First-principles data

With GGA-PBEsol, we obtain for Be4CdS2Se3 in I-4m2 a mass density of 4.231 g/cc, a mean nearest-neighbour distance of 2.213 Å, a cell length a of 3.634 Å, a length of lattice vector c of 26.72 Å and a ⟨dNN⟩ (Be site, 4-fold coordination) of 2.183 Å.

With r²SCAN+D3(BJ), we obtain for C2H8N4O3 in P2_1/c (at 2 GPa) (remark: doubtful) an electron band mass of 2.17 m0.

With r²SCAN, we obtain for CrInPd6 in P4/mmm a magnetization M of 0.00 μ_B/atom.

With GFN1-xTB (tight binding), we obtain for MgPb3Se2Te2 in R3m an elastic constant C44 of 45.57 GPa, a Poisson's ratio (Voigt–Reuss–Hill average) of 0.332, a longitudinal acoustic velocity (polycrystalline average) of 3.639 km/s, a vt (polycrystal) of 1.826 km/s and a θD^el of 205.3 K.

Calculations on AgBaHfNaS4 in P-42c with MS1 yield a computed bandgap of 1.96 eV.

With GGA-PBEsol, we obtain for Pd2AgGe in P4/mmm a θD^el of 262.7 K.

Calculations on Ba2GeO6Pb in P4/mmm with LDA yield a formation enthalpy of -2.25 eV/atom.

Calculations on C4Ge5Si in Imm2 with r²SCAN yield a cell length a of 3.042 Å, a length of lattice vector b of 3.585 Å, a length of lattice vector c of 25.42 Å, a mass density of 5.263 g/cc, a mean nearest-neighbour distance of 1.982 Å and a shortest center-to-vertex distance in the Ge coordination polyhedron of 1.918 Å.

With PBEsol+DMFT, we obtain for S4VW in Cmm2 (on the lattice of WMoS4) a computed bandgap of 0.00 eV.

Calculations on C4H11NO2 in P21/c (at 3 GPa) with rVV10 yield a computed bandgap of 5.36 eV.

Calculations on AcBi2Li2Na in P-3m1 with r²SCAN yield a cell volume per atom of 27.3 Å³ per atom.

Calculations on AgCo7Ta4 in R-3m (-3% uniaxial strain along [1-100], other dimensions held) with r²SCAN yield an electronic density of states near the Fermi level (within about 0.4 eV) of 1.030 states/eV per atom, a DOS spin polarization near EF of -1.33 %, a highest spin magnetic moment among all atomic sites of 1.609 μ_B, a strain energy per atom of 12.92 meV/atom and a uniaxial stress (tension positive) of -11.13 GPa.

Calculations on S in P3221 (+1.5% uniaxial strain along [0001]) with rev-vdW-DF2 (remark: doubtful: it relaxed to a cell whose proportions differ from the given one's by over 8%) yield a strain energy per atom of 2.016 meV/atom and a uniaxial stress (tension positive) of 1.812 GPa.

Calculations on CoCuF6Rh in P312 (spins 120° spiral) with LDA+U yield a magnetization M of 0.00 μ_B/atom.

With MACE-MPA-0 (machine-learned potential), we obtain for CoFe6 in R-3m a formation enthalpy of 0.11 eV/atom.

With r²SCAN, we obtain for Hf3Si in Pmmn a cell volume per atom of 19.2 Å³ per atom.